Q: What does r2SCAN+rVV10 give for Ir(111) on CaZrO3(001) (orthorhombic perovskite structure)?
A: The interface distance d_int is 2.00 Å.

Q: What does r2SCAN+rVV10 give for the 2D heterostructure GaS/MoSeTe?
A: The Eb is 14.5 meV/Å², the vertical distance between the layers is 3.76 Å and the interface dipole energy is -0.00562 eV.

Task: estimate the r2SCAN+U result for tetragonal NiGeTeO6 (#102).
Answer: heat of formation -1.46 eV atom⁻¹

Task: estimate the r2SCAN+rVV10 with HSE06 band edges result for ZnAl2Se4(100) with a ZnSe(100) overlayer.
Answer: valence band offset ΔEv (positive if lower in ZnAl2Se4) 0.450 eV and conduction band offset ΔEc (positive if lower in ZnAl2Se4) -0.437 eV

Q: What does r2SCAN+rVV10 with HSE06 band edges give for InGaN2(010) [wurtzite (10-10)] with a hexagonal GaN(11-20) overlayer?
A: The valence band offset ΔEv (positive if lower in InGaN2) is -0.258 eV and the conduction band offset ΔEc (positive if lower in InGaN2) is 1.35 eV.

Q: What does r²SCAN give for tetragonal SrPd2Si2 (#139)?
A: The bulk elastic modulus is 100 GPa.

Q: What does r2SCAN+rVV10 with HSE06 band edges give for MgS(100) with a tetragonal BaTiO3(100) overlayer?
A: The valence band offset ΔEv (positive if lower in MgS) is -1.59 eV and the conduction band offset ΔEc (positive if lower in MgS) is -2.14 eV.

Task: estimate the r2SCAN+rVV10 result for Ag2O(100) with a RuSb2(101) overlayer.
Answer: ideal work of separation 1.71 J/m^2, shortest nearest-neighbor distance across the interface 2.04 Å and interface dipole potential -0.722 eV

Task: estimate the r2SCAN+rVV10 with HSE06 band edges result for SrAgP(10-14) with an AgAlTe2(110) overlayer, fit 2.
Answer: valence band offset ΔEv (positive if lower in SrAgP) -0.714 eV and conduction band offset ΔEc (positive if lower in SrAgP) 0.306 eV

Task: estimate the r2SCAN+rVV10 with HSE06 band edges result for SrS(100) with a SrHCl(001) overlayer.
Answer: valence band offset ΔEv (positive if lower in SrS) -0.706 eV and conduction band offset ΔEc (positive if lower in SrS) 0.919 eV

Task: estimate the r2SCAN+rVV10 with HSE06 band edges result for WSe2(0001) with a MgTiO3(0001) overlayer.
Answer: valence band offset ΔEv (positive if lower in WSe2) -1.49 eV and conduction band offset ΔEc (positive if lower in WSe2) 2.37 eV

Q: What does r²SCAN give for cubic SrPtGa (#198)?
A: The heat of formation is -0.92 eV atom⁻¹.

Q: What does r2SCAN+rVV10 with HSE06 band edges give for the Pt(100)/FeP2(101) contact (remark: this method failed a lab check: a barrier's change between two metals on one substrate)?
A: The n-type Schottky barrier height is 0.941 eV and the p-type Schottky barrier height is 0.674 eV.

Task: estimate the r2SCAN+rVV10 with HSE06 band edges result for SrS(100) with a Ba3In2O6(001) overlayer, fit 2.
Answer: valence band offset ΔEv (positive if lower in SrS) -0.657 eV and conduction band offset ΔEc (positive if lower in SrS) -1.96 eV

Q: What does r2SCAN+rVV10 give for InGaP2(112) [zincblende (110)] with a Ca(110) overlayer?
A: The shortest nearest-neighbor distance across the interface is 2.77 Å and the interface dipole potential is -1.50 eV.

Q: What does r2SCAN+rVV10 give for Pm-3m RbMnF3(100) on F-43m AlAs(100), fit 2?
A: The ideal work of separation is 1.12 J/m^2, the shortest nearest-neighbor distance across the interface is 1.78 Å and the interface dipole potential is -1.95 eV.

Q: What does r2SCAN+rVV10 give for I41/amd WB(001) on Fm-3m TaC(100)?
A: The ideal work of separation is 4.20 J/m^2, the shortest nearest-neighbor distance across the interface is 2.18 Å and the interfacial contact potential is 1.00 eV.

Q: What does r2SCAN+rVV10 give for Nb3B4(001) with a Cu3Sn(001) overlayer?
A: The ideal work of separation is 3.20 J/m^2, the shortest nearest-neighbor distance across the interface is 2.29 Å and the interfacial contact potential is 0.551 eV.

Task: estimate the r2SCAN+rVV10 with HSE06 band edges result for SnSe(010) [Cmcm] with a Na3P(0001) overlayer, fit 2.
Answer: valence band offset ΔEv (positive if lower in SnSe) -0.231 eV and conduction band offset ΔEc (positive if lower in SnSe) 0.438 eV

Q: What does r2SCAN+rVV10 give for P4/mbm Mo3B2(110) on Fddd TiSi2(010)?
A: The ideal work of separation is 4.16 J/m^2, the shortest nearest-neighbor distance across the interface is 2.05 Å and the interfacial contact potential is 0.666 eV.

Experiment gives TaN (hexagonal) a density of 13.7 g/cm³ (298 K). Experiment gives TaN (hexagonal, P-62m) a cohesive energy of 7.8 eV per atom (atomization enthalpy at 298 K, thermochemical cycle).
Task: estimate the r²SCAN result for theta-TaN (P-6m2).
Answer: mass density 15.03 g/cc, energy relative to competing phases 22 meV per atom, cohesive energy Ec 7.71 eV atom⁻¹ and density of states at the Fermi level 0.03 per eV per atom

Task: estimate the r2SCAN+rVV10 result for SrIn2O4(100) with an Ag(100) overlayer.
Answer: shortest nearest-neighbor distance across the interface 2.20 Å and interface dipole potential -0.549 eV

Task: estimate the r2SCAN+rVV10 result for the Al(001)/corundum-type Al2O3(11−20) interface.
Answer: interface distance d_int 1.67 Å

Task: estimate the r2SCAN+rVV10 result for TaN(11-20) [P-62m] with a Sn(110) overlayer, fit 3.
Answer: shortest nearest-neighbor distance across the interface 2.16 Å

Task: estimate the r2SCAN+rVV10 with HSE06 band edges result for Au2O3(110) with a Sr2Ta2O7(010) overlayer.
Answer: valence band offset ΔEv (positive if lower in Au2O3) -1.16 eV and conduction band offset ΔEc (positive if lower in Au2O3) 0.699 eV

Task: estimate the r²SCAN result for hexagonal InZr3N2 (#194).
Answer: mass density 7.39 g/cc, energy relative to competing phases 26 meV per atom, cohesive energy Ec 6.28 eV atom⁻¹ and density of states at the Fermi level 0.48 per eV per atom

Task: estimate the r2SCAN+rVV10 with HSE06 band edges result for the Mo2GaC(10-10)/ZrCoBi(110) contact (remark: this method failed a lab check: a barrier's change between two metals on one substrate).
Answer: n-type Schottky barrier height 0.604 eV and p-type Schottky barrier height 0.691 eV

Experimentally, SrBi2Nb2O9 (Cmc21) has a density of 7.275 g/cm³ (from XRD lattice parameters).
Task: estimate the r²SCAN result for ferroelectric strontium bismuth niobate.
Answer: mass density 7.13 g/cc, energy relative to competing phases -18 meV per atom and cohesive energy Ec 5.67 eV atom⁻¹

Measurements on TaSi2 on GaAs find a Schottky barrier for electrons of 0.78 eV (n-type, sputtered TaSi2 contact, anneal state unclear).
Task: estimate the r2SCAN with HSE06 band edges result for the TaSi2–GaAs(110) interface (remark: this method failed a lab check: a barrier's change between two contacts on one III–V crystal; this method failed a lab check: a barrier's change between two nitrides or other such compounds on Si or Ge).
Answer: n-type Schottky barrier height 0.727 eV and p-type Schottky barrier height 0.499 eV

Task: estimate the r2SCAN+rVV10 with HSE06 band edges result for Si(100) with a LaCuOSe(101) overlayer.
Answer: valence band offset ΔEv (positive if lower in Si) -0.836 eV and conduction band offset ΔEc (positive if lower in Si) 0.672 eV

Q: What does r2SCAN+rVV10 with HSE06 band edges give for Fm-3m SnTe(110) on I-42d CuGaS2(110), fit 2?
A: The valence band offset ΔEv (positive if lower in CuGaS2) is 0.881 eV and the conduction band offset ΔEc (positive if lower in CuGaS2) is -1.05 eV.

Task: estimate the r2SCAN+rVV10 with HSE06 band edges result for Mg2SiO4(010) with a Ca3BiN(100) overlayer.
Answer: valence band offset ΔEv (positive if lower in Mg2SiO4) 4.45 eV and conduction band offset ΔEc (positive if lower in Mg2SiO4) -1.63 eV